DFT results

hexagonal HoScOs₄ (P6₃mc, no. 186)
functional: DFT-r2SCAN
mass per unit volume: 15.71 g/cm^3
E_compound − E_competing phases: 9 meV atom⁻¹
Fermi-level density of states: 0.95 per eV per atom

orthorhombic BaLaSiN₃ (Cmce, no. 64)
functional: DD-r²SCANH with spin-orbit coupling
bandgap difference (lowest direct − fundamental, DD-r2SCANH): 0.31 eV

rhombohedral AcBiAl₂O₆ (R3, no. 146)
functional: DFT-HSE06
ΔHf: -2.74 eV per atom

MgC2 (P42/mnm)
functional: DFT-HSE06
computed minimum direct band gap: 3.99 eV

HgCd3Ta4O14 (C2/m)
functional: DFT-HSE06
computed bandgap: 3.29 eV

KZn2Ta2F15 (R-3c)
functional: DFT-r2SCAN
mass per unit volume: 4.49 g/cm^3
E_compound − E_competing phases: 40 meV atom⁻¹
cohesive energy per atom: 4.84 eV per atom

Sr3Te2S (P-3m1), start: r²SCAN
functional: G0W0 from r²SCAN
smallest direct energy gap from single-shot GW with r²SCAN orbitals and eigenvalues: 3.97 eV
r2SCAN-based G0W0 direct–fundamental gap difference: 0.72 eV

rhombohedral Ni₆NbMo₂SbO₁₇ (R3, no. 146)
functional: r²SCAN+U+rVV10
ΔHf: -1.67 eV per atom

(9 1 0) monoclinic Ta₂NbW₅Os surface (C2/m, no. 12)
functional: DFT-r2SCAN
surface energy per unit area: 3.16 J/m2

orthorhombic HfW₂Mo₉N₆ (Imm2, no. 44)
functional: DFT-r2SCAN
ΔHf: -0.40 eV per atom

(112̄4) hexagonal NaCuS surface (P6₃/mmc, no. 194)
functional: the study of adsorption in HSE06 (starting from r²SCAN's structures)
adsorption energy E_ads of CO calculated with the HSE06 hybrid functional: -0.45 eV

monoclinic SnIrI₅ (P2₁, no. 4)
functional: DFT-r2SCAN
ΔHf: -0.36 eV per atom

trigonal CuGeAsTe (P3̄m1, no. 164)
functional: r²SCAN+rVV10
bulk elastic modulus: 45 GPa

orthorhombic Al₂SbAs (Pmm2, no. 25)
functional: G0W0 with spin-orbit coupling
computed bandgap: 1.43 eV

(1 1 1) cubic Laves phase HfCo₂ surface
functional: DFT-r2SCAN
surface energy per unit area: 2.70 J/m2

(1 1 1) tetragonal Mg₈TiHg₇ surface (I4/mmm, no. 139)
functional: RPBE
RPBE adsorption energy of H: -0.44 eV

monoclinic Ta₂FeOsAl₂ (P2₁/m, no. 11)
functional: DFT-r2SCAN
bulk elastic modulus: 216 GPa

monoclinic Mg₅InGa₆Al₃Te₂₀ (C2, no. 5)
functional: DFT-r2SCAN
average volume per atom: 33.0 A^3/atom

MgCN2 (R-3m)
functional: DFT-HSE06
computed minimum direct band gap: 5.90 eV

Sr3W2O9 (C2/c), neutral O vacancy, O-rich
functional: DFT-HSE06
defect formation enthalpy ΔHf: 5.16 eV

trigonal Ho₂ScHfRe₆Ir₂ (P3m1, no. 156)
functional: DFT-r2SCAN
bulk elastic modulus: 234 GPa

monoclinic As₂Te₃ (P2₁/c, no. 14)
functional: DFT-r2SCAN
ion-clamped dielectric constant (r²SCAN): 14.93

rhombohedral Sr₆YPd₁₇ (R3m, no. 160)
functional: DFT-r2SCAN
magnetic moment per atom: 0.00 μ_B/atom

Y3TaN4 (Cmmm)
functional: DFT-r2SCAN
magnetic moment per atom: 0.00 μ_B/atom